Simulation summary

Within r2SCAN on r2SCAN+rVV10 geometries, a C atom (in CH3AlCl; bonded to 3 H and Al) of reacted AlMe2Cl (split into CH3AlCl (on O) and C2H6 (with CH3 from the slab, with no bond to the surface)) on SiO2(101) (α-cristobalite, 4.9 OCH3 nm⁻²) (at a coverage of 0.61/nm²) (remark: other products may be lower) is found to have an atoms-in-molecules (AIM) charge on C in the ground state of -0.61 e, a Bader charge on core-ionised C, counting the hole's positive charge of -1.35 e and a ΔN_Bader of the adsorbate (core-hole state minus ground state, overestimates charge transfer) of 0.07.
An O atom (neighbours Zn at 1.91 Å (which has 3 O), Zn at 1.98 Å (4 O), Zn at 2.10 Å (4 O), In at 2.36 Å (5 O); 2.61 Å from the defect) at an O vacancy (charge 0; the missing O was bonded to 2 In and 2 Zn; nearest metals Zn at 1.8 Å, In at 2.2 Å, In at 2.2 Å, Zn at 2.4 Å and Zn at 3.1 Å) in indium zinc oxide (amorphous, 1 In per 3 Zn) (broadened by 1 eV, energy scale aligned to the experimental peak of ZnO) was studied in r2SCAN with a full core hole (remark: not checked against measurements; a learned potential made the glass; it may ionize in a larger cell), where its absolute height of the 1st of 4 peaks in the oxygen K-edge absorption spectrum equals 0.89 Mb, its X-ray absorption cross-section σ at the 2nd of 4 O K-edge peaks equals 0.92 Mb, its O K-edge XANES peak cross-section (peak 3 of 4) equals 0.46 Mb and its photoabsorption cross-section σ at O K-edge peak 4 of 4 equals 0.56 Mb.
A vanadium-for-gallium substitution in ZB GaAs (lowest formation energy configuration for each q) was studied in DD-r2SCAN, where its relaxation volume (charge state -1, electron reservoir at the VBM) equals 4.7 Å3, its relaxation volume ΔV_rel of the -1 charge state, Fermi energy at the conduction band edge equals -13.5 Å3, its strain derivative of the defect formation energy, dE_f/dε, for biaxial tension in the (001) plane, q = -1, E_F at the VBM equals -25 meV/%, its strain derivative of the defect formation energy for uniaxial stress along [110] (tensile strain positive), charge state -1, E_F at the VBM, minimum over defect orientations equals -26 meV/% and its maximum strain derivative of the defect formation energy over orientations, uniaxial tension along [110], charge state -1, Fermi level at the VBM equals 1 meV/%.
The oxygen-oxygen pair (O_{i}–O_{i}) in C-type Y2O3 (charge -2, C1 symmetry, atom: the defect's O nearest to O, with 1 O and 3 Y as neighbours) was studied in DFT-r2SCAN, where its highest single-atom vibrational wavenumber with all other atoms frozen equals 670 cm^-1, its second-highest vibrational wavenumber from the single-atom partial Hessian (all other atoms frozen) equals 509 cm^-1 and its lowest vibrational wavenumber from the single-atom partial Hessian (all other atoms frozen) equals 280 cm^-1.
Within PBEsol + non-self-consistent spin-orbit coupling on rescaled r2SCAN geometries, a free-standing 1.12 nm thick (0001) film of Re (space group #194) (5-monolayer film, J ∥ [11-20], 300 K) (remark: not checked against measurements) is found to have a Sharvin conductance per width G_Sh/W at a Fermi-level offset of -0.2 eV of 16.2 G₀/nm, a Sharvin conductance per width G_Sh/W at a Fermi-level offset of -0.1 eV of 16.9 G₀/nm, a Sharvin conductance per width G_Sh/W at a Fermi-level offset of +0.1 eV of 17.1 G₀/nm and a Sharvin conductance per width G_Sh/W at a Fermi-level offset of +0.2 eV of 16.7 G₀/nm.
Within PBEsol on rescaled r2SCAN geometries, the Zr-F pair (Zr on Cu's site and F on Cu's site) in Cu (space group #225) (supercell of 108 sites, pair distance 2.05 Å, ideal sites 2.53 Å apart, 4 shared host neighbours) (remark: the same calculation in r2SCAN missed its lab check on indium's pairs in Cu and Ag; the interaction reaches far, so further shells and periodic images may matter) is found to have an E_bind (> 0 attractive, < 0 repulsive) of 0.946 eV.
an O vacancy with 2 N in place of 2 O beside it near the interface of SiO2 on the polar faces of GaN (0.7 Å into the amorphous SiO2 from interface 1, the Ga face, (0001), of GaN against SiO2) was studied in DFT-r2SCAN (remark: one site in one model; the defect moves or rebonds away from this site; includes a wider rearrangement of the stack; not checked against measurements), where its passivation energy relative to molecular N2 and O2, E_F at GaN mid-gap, negative when exothermic equals 7.18 eV.
A Cl atom (bonded to 3 Ta of the surface) of the adsorbed product of the step HfCl4 → HfCl3* + Cl* on bare Ta(110) (coverage 0.81 per nm²) was studied in r2SCAN ΔSCF on r2SCAN+rVV10 geometries (remark: not checked against measurements; the product may have lower forms), where its Cl 2p3/2 binding energy shift relative to Cl bonded to Hf in gas-phase HfCl4 (work function of the adsorbate-free surface added) equals -1.51 eV, its Cl 2p3/2 BE shift, initial-state part (adsorbate-free surface WF added, reference: Cl bonded to Hf in gas-phase HfCl4) equals 1.36 eV and its electronic relaxation part of the work-function-corrected chlorine 2p3/2 XPS shift vs. Cl attached to Hf in HfCl4 vapour (Φ of the adsorbate-free surface added) equals -2.87 eV.
The removal of one surface atom as GaCl3(g) on initially bare In0.5Ga0.5As(110), after adsorbing 2.7 Cl per nm² (1.46 nm² cell) was studied in HSE06//r2SCAN+rVV10 (remark: not checked against measurements; a rebuilt layer, which a real surface needn't reach; an upper bound; the alloy is an ordered stand-in), where its E_rem, lowest value among the sites found, any ligands sourced from the surface equals 2.40 eV.
A Zn atom (bonded to 5 O; to 4 O without the defect; 2.47 Å from the defect) at an O vacancy (charge +2; the missing O was bonded to 1 Ga and 2 Zn; nearest metals Zn at 2.5 Å, Zn at 2.5 Å, Ga at 2.8 Å, Ga at 3.1 Å and Ga at 3.4 Å) in amorphous Ga-Zn oxide (Ga:Zn = 1:1) was studied in DFT-r2SCAN (remark: not checked against measurements; a learned potential made the glass; includes a lasting rearrangement of the glass; without the cell's charged background, about 0.2 eV higher per unit of positive charge; with the core hole its sign may differ), where its Zn 1s binding energy shift in the initial-state approximation, relative to the Zn mean in the pristine film equals 0.07 eV and its change in the atom's initial-state Zn 1s binding energy on introducing the defect equals 0.30 eV.
Within HSE06 ΔSCF on r2SCAN geometries, the calcium-gallium pair (Ca_{Al}–Ga_{Al}) in corundum (Al2O3) (charge -1, atom: Ca with 6 O at 2.08 to 2.29 Å, part of the defect) (remark: such values missed their lab check, which had only other elements) is found to have a Ca 2p XPS chemical shift vs. Ca on the Al site (q = -1) of 0.03 eV.
The step along [1-12] on the (110) surface of Ir (space group #225) (vicinal model: unreconstructed (13 11 -1), single-height steps, terrace width = 13.3 Å) was studied in r2SCAN+rVV10 on rescaled PBEsol geometries (remark: rough, as it depends on the slab's thickness; such dipoles came out smaller than the few measured ones), where its dipole moment per step-edge period μ_step (positive for a work function decrease) equals -0.014 D.
an O vacancy with added H near the interface of amorphous Al2O3 on amorphous SiO2 (0.5 Å into the amorphous SiO2 from interface 1) was studied in DFT-r2SCAN (remark: one site in one model; includes a wider rearrangement of the stack; the passivant doesn't stay bonded at the defect; an unsure charge correction; its depth differs with its charge; not checked against measurements), where its binding energy (positive if bound) relative to interstitial H 4.3 Å into the amorphous SiO2, Fermi level at the VBM of amorphous Al2O3 equals 0.16 eV.
Within DFT-PBEsol, isolated Al(ads) at step B (triangular microfacet) of Ru(0001) is found to have a minimum Ru distance at the step's foot of 2.49 Å, a QTAIM charge at the foot of the step of 1.13 e and a Hirshfeld spin moment, absolute value, at the step's foot of 0.00 μ_B.
the first intermediate in the aqueous cleavage of the B-O bond of B(OH)2-OSi(OH)3 (a cluster model of borosilicate glass) by acid hydrolysis with H3O⁺ (2 further explicit waters, etchant at 1 mol/L, associative path; at this point: adduct) was studied in ωB97M-V/SMD//B3LYP-D4, where its WBI of the B–O bond to the leaving group equals 0.84, its q_IAO(central B) equals 0.93 e and its IAO atomic charge on the departing O atom equals -0.89 e.
Within rev-vdW-DF2, O loss from MoOCl4* to give MoCl4* and O* on the Si-terminated (112) facet of tetragonal-phase MoSi2 already carrying 7.3 H adatoms per nm² (cell cross-section 1.24 nm^2) (remark: this method missed its lab check on clean surfaces' barriers; the layer rearranges into a higher form than its reference, and a lower one may exist; the barrier may be too high, as the path starts above the reactants' lowest state; the surface itself rearranges) is found to have a barrier height from the adsorbed reactant to the transition state of 1.17 eV.
A Si atom (bonded to 3 C at 1.90 to 1.96 Å and 1 Si at 2.49 Å; 1.9 Å from the defect's centre; 6.4 Å into the 4H-SiC from the interface at the C face (000-1) of 4H-SiC) at a C vacancy (charge -2; 6.4 Å into the 4H-SiC from the interface at the Si face (0001) of 4H-SiC) in a stack of 4H-SiC with SiO2 films on its polar faces was studied in r2SCAN ΔSCF on HSE06 geometries (remark: atoms' shifts narrowly missed their lab check; one small model of the interface; the frozen core made Si's shifts 12% too large in test molecules), where its Si 2p BE shift vs. the same atom without the defect equals -1.78 eV.
Within DFT-HSE06, a substitutional fluorine impurity (F_O) in amorphous In-Ga-Zn-O of composition In:Ga:Zn = 5:1:3 (O site originally coordinated by Zn (2.10 Å) and three In (2.10, 2.12 and 2.33 Å)) (remark: a learned potential made the glass; not checked against measurements; one site in one model) is found to have a Fermi level, counted upwards from the conduction band minimum, at which the ion takes two electrons and parts into a neutral O vacancy and a distant ion (charge +1) of 0.75 eV.
Within ωB97M-V//PBE0-D3(BJ), the gas-phase reaction Y(NMe2)3 + NH3 → Y(NH2)(NMe2)2 + HNMe2 (remark: not checked against measurements) is found to have a G(products) − G(reactants) at 298 K and 1 bar of -14 kJ/mol, a G(products) − G(reactants) at 500 K and 1 bar of -21 kJ/mol and a G(products) − G(reactants) at 700 K and 1 bar of -28 kJ/mol.
co-substituted layered hexagonal AlN (no buckling allowed) with Zn at a cation fraction of 4.17% and O at an anion fraction of 4.17% (zero pressure, one Al46Zn2N46O2 SQS) was studied in DFT-r2SCAN (remark: not checked against measurements), where its a equals 3.297 Å and its cell parameter c equals 4.160 Å.
an O vacancy with added H near the interface of amorphous Al2O3 on ZnO(11-20) (0.5 Å into the amorphous Al2O3 from interface 1) was studied in DFT-r2SCAN (remark: one site in one model; a lower structure may be missing; the passivant doesn't stay bonded at the defect; its depth differs with its charge; not checked against measurements), where its ΔE(passivation) with H2 molecules as the source or sink of atoms, for ε_F at midgap in ZnO (negative values exothermic) equals -0.94 eV.
Within DFT-HSE06, Pt on Zr's site in monoclinic ZrO2 (space group P21/c) (charge -1, spin 1/2, about C1 symmetry, nucleus: O with 2 Zr at 1.99 to 2.07 Å and 1 Pt at 2.28 Å, 2.28 Å from the atom with the most spin) (remark: this charge is never the stable one) is found to have a ¹⁷O A-tensor eigenvalue of smallest magnitude of -92.7 MHz, an oxygen-17 hyperfine interaction tensor eigenvalue with the middle absolute value of -93.5 MHz, an oxygen-17 hyperfine interaction tensor eigenvalue farthest from zero of -148 MHz and a core correction A_1c to the ¹⁷O Fermi-contact hyperfine coupling of 14.4 MHz.
Within DFT-r2SCAN, Mg on Si's site next to interstitial O in 4H-SiC (space group P63mc) (4H polytype, charge -1, Cs symmetry, atom: the defect's O, with 1 C, 1 Si and 1 Mg as neighbours) is found to have an on-site IFC along the stiffest principal axis (rest of the lattice fixed) of 58.1 eV/Å², an on-site force constant along the intermediate principal axis (all other atoms fixed) of 24.1 eV/Å² and a smallest eigenvalue of the on-site force-constant matrix with all other atoms held fixed of 4.55 eV/Å².
the reaction SiCH3* + H* → CH4* + Si* on Si/Ti-terminated C54-TiSi2(131) (axes a < b < c) was studied in r2SCAN+rVV10//rev-vdW-DF2 (remark: the same calculation in rev-vdW-DF2 missed its lab check), where its activation barrier with respect to the separately adsorbed reactants equals 2.30 eV.
The reaction Sn(NMe2)3* + F* → Sn vacancy + SnF(NMe2)3(g) at a top Sn atom (originally bonded to 6 F) on SnF4(001) facet (1.65 nm^2 surface supercell) was studied in HSE06-D3(BJ)//r2SCAN+rVV10 (remark: not checked against measurements; a state may be metastable), where its etch product desorption energy equals 3.99 eV.
interstitial H near the interface of amorphous Al2O3 on monolayer MoS2 (1.0 Å into the amorphous Al2O3 from interface 1, bonded to 1 O at charge +1, bonded to 1 S at charge -1, Fermi level at the VBM of monolayer MoS2, against H2 molecules) was studied in r2SCAN+rVV10 (remark: one site in one model; its depth differs with its charge; not checked against measurements), where its E_form(q = -1) equals 3.02 eV.
The band of the symmetric In-C stretch of CH3 bonded to In (one mode per cell) at the reacting site after the step InMe3 → InMe2* + Me* on bare Rh(111) (1.0 nm² cell) was studied in rev-vdW-DF2 (remark: not checked against measurements; the product may have lower forms), where its surface-normal component of the infrared intensity per cell equals 2.8 km/mol.
An indium-for-tungsten substitution in W2C (space group #162) was studied in RPBE on r2SCAN geometries (remark: not checked against measurements), where its dissolution energy of In with elemental bulk In and W as reference states equals 2.89 eV.
An O atom (neighbours Ga at 1.85 Å (which has 4 O), Zn at 2.00 Å (3 O), In at 2.05 Å (5 O), Zn at 2.42 Å (6 O); 2.78 Å from the defect) at an O vacancy (charge 0; the missing O was bonded to 1 In and 2 Zn; nearest metals Zn at 1.7 Å, Zn at 1.8 Å, In at 1.8 Å, In at 3.2 Å and Ga at 3.5 Å) in amorphous In-Ga-Zn oxide (In:Ga:Zn = 3:1:2) was studied in HSE06 ΔSCF on r2SCAN geometries (remark: not checked against measurements; a learned potential made the glass), where its XPS chemical shift ΔE_b of the O 1s level relative to its mean in the defect-free film equals 0.38 eV.
the reaction CoCp(CO)2* → CoCp(CO)* + CO* on Si-terminated CoSi2(111) precovered with 8.1 Cl per nm² (cell cross-section 1.49 nm^2) was studied in harmonic transition-state theory on RPBE//rev-vdW-DF2 (remark: the surface itself rearranges; may be too fast, as any rise to the separated fragments isn't counted; the reactant is unbound in this method, so this means little), where its log10 of the forward rate constant in s⁻¹ at 200 °C equals -5.3, its log10 of the forward rate constant in s⁻¹ at 300 °C equals -2.0 and its log10 of the forward rate constant in s⁻¹ at 400 °C equals 0.2.
Within HSE06-D3(BJ)//r2SCAN+rVV10, the reaction GeCl4(g) → GeCl3* + Cl* (dissociative adsorption) at the two atoms of one dimer (bare Ge and bare Ge) on Cl-terminated Ge(001)-(2×1) except at the reaction site (periodic surface cell, 2.56 nm²) (remark: not checked against measurements) is found to have an adsorption energy of the reactant before it reacts (negative values mean binding) of -0.81 eV and a ΔE_rxn from the separated reactants to the product of -2.01 eV.
Interstitial scandium diffusion in Ta4N5 (space group #87) was studied in DFT-r2SCAN, where its QTAIM charge of Sc in the ground-state configuration equals 1.71 e, its m_Sc, lowest-energy state equals 0 μ_B, its relaxation volume in the lowest-energy state equals 7.4 Å3 and its nearest scandium-nitrogen separation in the lowest-energy state equals 2.18 Å.